crystal & space group & system & functional & remark & result & observed \\
\hline
TiZrThO6 & Cm & neutral point defect Ti_{Th}, 36-atom cell, μi = μi(pure element) & DFT (PBEsol) & - & formation energy E_f 4.0 eV & - \\
GaSeF & Pnnm & nanosheet, 2-layer-thick film & r2SCAN+D3(BJ) & - & theoretical smallest valence-to-conduction band gap at the same k-point 3.424 eV & - \\
alpha-quartz SiO2 & P3221 & - & DFT (r2SCAN) & doubtful: two programs disagree under PBEsol & Poisson's ratio from the Hill-averaged bulk and shear moduli 0.082 & Poisson's ratio = 0.077 (quartz, single crystal, isotropic average) \\
(10-10) V3Ag2S6Se surface & P-62m & 4.7 Å thick layer & DFT (LDA) & doubtful: it includes the strain energy of another functional's geometry & surface energy γ 1.3 J/m^2 & - \\
VNbC & P3m1 & neutral point defect Vac_{C} (next to 6 V), 36-atom supercell & r2SCAN+SOC & - & near-Fermi-level density of states (DOS, window half-width ≈ 0.4 eV) 0.639 states/eV per atom & - \\
RhBa6Sb2 & P31m & neutral point defect V_{Ba} (12-fold site), 27-atom supercell & vdW-DF3-opt1 & - & near-Fermi-level density of states (DOS, window half-width ≈ 0.4 eV) 0.768 states/eV per atom & - \\
ZrIn2Tl2Te4 & P-1 & - & SOGGA11 & doubtful: it includes the strain energy of another functional's geometry & enthalpy of mixing ΔH_mix from the C2/m end members Tl4ZrTe4 and In4ZrTe4 8.879 meV/atom & - \\
(110) TaTi8 surface & I4/mmm & 18.4 Å thick layer & DFT (r2SCAN) & - & work function φ 4.2 eV & - \\
Ta4Co2PdSe12 & - & neutral point defect Ta_{Co} in a sheet, 38-atom cell, μi = μi(pure element) & MACE-MPA-0 (machine-learned potential) & - & formation energy E_f -0.3 eV & - \\
(001) Ni2Mo surface & Cmcm & 4.2 Å thick layer & WC & - & near-Fermi-level density of states (DOS, window half-width ≈ 0.2 eV) 1.015 states/eV per atom & - \\
PtNiRh6 & Cmmm & - & DFT (r2SCAN) & - & volume 14 Å³/atom & - \\
GaCuCl2I2 & P1 & neutral point defect V_{Cu}, 36-atom supercell & DFT (PBEsol) & doubtful & net spin magnetisation per cell 0.998 Bohr magnetons & - \\
Ra2ScPtO6 & Fm-3m & Ir substituting for Pt, 1 in 4 & DFT (LDA) & - & maximum atom-resolved spin moment 1.068 Bohr magnetons & - \\
Al4Pd2LaSi & P4/nmm & point defect Cu_{Si}, 1-in-4 replacement & PET-OMAD-S (machine-learned potential) & - & substitution energy E_sub 1.1 eV & - \\
MgCu2SnSe4 & P-42m & - & hybrid DFT (HSE06) & doubtful: the average over energy may be far from the value at the Fermi level itself, and can even change the other way & near-Fermi-level density of states (DOS, window half-width ≈ 0.4 eV) 0.022 states/eV per atom & - \\
Ti4InC2P & P-6m2 & - & HISS & - & near-Fermi-level density of states (DOS, window half-width ≈ 0.4 eV) 0.334 states/eV per atom & - \\
TlLi2ICl2 & I-42m & - & HISS & - & volume 27 Å³/atom & - \\
SnHf2 & - & thin (001)-oriented layer, ≈14-Å-thick layer & DFT (PBEsol) & - & near-Fermi-level density of states (DOS, window half-width ≈ 0.2 eV) 1.192 states/eV per atom & - \\
Mn5Si & P-62m & - & DFT (PBEsol) & without LO-TO splitting & highest phonon wavenumber at q = 0 (without LO–TO splitting) 416 cm-1 & - \\
Sc3InN4 & I4/mmm & - & LAK & doubtful: it includes the strain energy of another functional's geometry & E_f -1.5 eV/atom & - \\
BeCdO2 & I-42d & (110) surface, 4.9 Å film & r2SCAN+rVV10 & doubtful: it includes the strain energy of another functional's geometry & surface energy γ 1.3 J/m^2 & - \\
A15 RhNb3 & - & point defect Li_{Nb}, 1-in-24 replacement & PET-OMat-S (machine-learned potential) & - & substitution energy E_sub 1.4 eV & - \\
Zn8Pt2Mn & Immm & - & hybrid DFT (HSE06) & not the ground state; doubtful: it includes the strain energy of another functional's geometry & E_f -0.3 eV/atom & - \\
CuScRa2O4 & P4/mmm & point defect Ti_{Sc}, 1-in-4 replacement & DFT (PBEsol) & - & net spin magnetisation per cell 0.926 Bohr magnetons; maximum atom-resolved spin moment 0.083 Bohr magnetons & - \\
(100) BeCa2N2 surface & I4/mmm & 3.5 Å thick layer & DFT (PBEsol) & - & theoretical band gap Eg 0.4 eV & - \\
GdCu & - & (110) film, about 12 Å thick, with Ag for the outermost Cu & DFT (r2SCAN) & - & near-Fermi-level density of states (DOS, window half-width ≈ 0.2 eV) 1.001 states/eV per atom; spin polarization ratio near the Fermi energy 18.23 %; maximum atom-resolved spin moment 7.330 Bohr magnetons & - \\
Be8Rb2AsP5 & P2/m & - & CAM-B3LYP & doubtful: it includes the strain energy of another functional's geometry & enthalpy of mixing ΔH_mix from the R-3m end members RbBe4P3 and RbBe4As3 -1.304 meV/atom & - \\
Zr3Co2Zn & P4/mmm & neutral N interstitial, 24-atom cell & r2SCAN+rVV10 & - & near-Fermi-level density of states (DOS, window half-width ≈ 0.4 eV) 0.825 states/eV per atom & - \\
(11-20) ZnMgLi2N2 surface & R3m & 3.5 Å thick layer & r2SCAN+D4 & - & surface energy γ 1.2 J/m^2 & - \\
Si27PC4 & P1 & distant dopant pair & hybrid DFT (HSE06) & doubtful: it includes the strain energy of another functional's geometry & energy change ΔE on forming the pair from isolated defects 0.157 eV & - \\
AuPd4W & Pmmm & - & DFT (r2SCAN) & - & a-axis lattice constant 2.795 Å; lattice parameter b 3.971 Å; lattice parameter c 8.267 Å & - \\
SnS2 (tin disulfide) & C2/m & point defect Bi_{S}, 1-in-24 replacement & r2SCAN+rVV10 & doubtful: it includes the strain energy of another functional's geometry & substitution energy E_sub 1.6 eV & - \\